SrMg2N2 [P-3m1]; r²SCAN; formation energy from the elements -0.9 eV/atom
Hf5O2 [C2/c, No. 15]; r²SCAN; formation energy from the elements -1.6 eV/atom
CoZn7Cd24O32 [Cm, No. 8]; r²SCAN; formation energy from the elements -1.3 eV/atom
IrCo2 [P-3m1, No. 164]; r²SCAN; formation energy from the elements 0.1 eV/atom